Simulation summary

At the ωB97M-V//ωB97X-D3(BJ) level, the gas-phase ion-pair formation e⁻ + AlMe(NCO) → AlMe⁺ + NCO⁻ + e⁻ (remark: not checked against measurements) shows a thermochemical threshold at 0 K of 7.87 eV. At the r2SCAN-D4//ωB97X-D3(BJ) level, the gas-phase dissociative ionization e⁻ + TiCp(NH2) → Ti(NH2)⁺ + Cp + 2 e⁻ (remark: not checked against measurements) shows a thermochemical threshold at 0 K of 10.64 eV. At the r2SCAN-D4//ωB97X-D3(BJ) level, the gas-phase dissociative electron attachment e⁻ + InMe2(nPr) → InMe(nPr) + CH3⁻ (remark: not checked against measurements) shows a thermochemical threshold at 0 K of 2.54 eV. At the PBE0-D3(BJ)//ωB97X-D3(BJ) level, the gas-phase dissociative electron attachment e⁻ + GeH2(NH2)2 → GeH(NH2)2 + H⁻ (remark: not checked against measurements) shows a thermochemical threshold at 0 K of 2.70 eV. At the PBE0-D3(BJ)//ωB97X-D3(BJ) level, the gas-phase ion-pair formation e⁻ + Ir(O)H2 → Ir(O)H⁺ + H⁻ + e⁻ (remark: not checked against measurements) shows a thermochemical threshold at 0 K of 11.57 eV. According to CCSD(T)//ωB97X-D3(BJ), the formation of the IrO2⁺/O⁻ ion pair in electron collisions with free IrO3 molecules (remark: not checked against measurements; spin-contaminated) has a thermochemical threshold at 0 K of 13.11 eV. At the PBE0-D3(BJ)//ωB97X-D3(BJ) level, the gas-phase dissociative ionization e⁻ + Fe(dmbd) → Fe + dmbd⁺ + 2 e⁻ (dmbd: 2,3-dimethylbutadiene) (remark: not checked against measurements) shows a thermochemical threshold at 0 K of 9.35 eV. At the CCSD(T)//ωB97X-D3(BJ) level, the gas-phase dissociative electron attachment e⁻ + Mg(OH)(OMe) → Mg(OH) + OCH3⁻ (remark: not checked against measurements) shows a thermochemical threshold at 0 K of 2.62 eV. At the PBE0-D3(BJ)//ωB97X-D3(BJ) level, the gas-phase dissociative ionization e⁻ + ZnMe(NSi2H6) → Zn(NSi2H6)⁺ + CH3 + 2 e⁻ (remark: not checked against measurements) shows a thermochemical threshold at 0 K of 11.34 eV. At the PBE0-D3(BJ)//ωB97X-D3(BJ) level, the dissociative attachment process e + C4F10 → F + CF3CFCF2CF3⁻ in the gas phase (parent molecule: decafluorobutane) (remark: not checked against measurements) shows a thermochemical threshold at 0 K of 2.26 eV. At the B2GP-PLYP-D3(BJ)//ωB97X-D3(BJ) level, the gas-phase dissociative electron attachment e⁻ + InMeCl2 → InCl2⁻ + CH3 (remark: not checked against measurements) shows a thermochemical threshold at 0 K of -0.74 eV. At the r2SCAN-D4//ωB97X-D3(BJ) level, electron-impact dissociative attachment of RuCl(CO) gas forming Ru(CO) and Cl⁻ (remark: not checked against measurements; a ground state's spin is unsure) shows a thermochemical threshold at 0 K of 0.04 eV. According to PBE0-D3(BJ)//ωB97X-D3(BJ), the gas-phase dissociative ionization e⁻ + CuCl(thf) → Cu(thf) + Cl⁺ + 2 e⁻ (thf: tetrahydrofuran) (remark: not checked against measurements) has a thermochemical threshold at 0 K of 17.73 eV. At the ωB97M-V//ωB97X-D3(BJ) level, the gas-phase dissociative electron attachment e⁻ + InMe2(iBu) → InMe2⁻ + iBu (remark: not checked against measurements) shows a thermochemical threshold at 0 K of 1.39 eV. According to r2SCAN-D4//ωB97X-D3(BJ), the gas-phase dissociative electron attachment e⁻ + SnMe3(OH) → SnMe3⁻ + OH (remark: not checked against measurements) has a thermochemical threshold at 0 K of 2.42 eV. According to r2SCAN-D4//ωB97X-D3(BJ), the gas-phase dissociative ionization e⁻ + Hf(MeCp)(NMe2)3 → Hf(NMe2)3 + MeCp⁺ + 2 e⁻ (remark: not checked against measurements; a ground state's spin is unsure) has a thermochemical threshold at 0 K of 11.88 eV.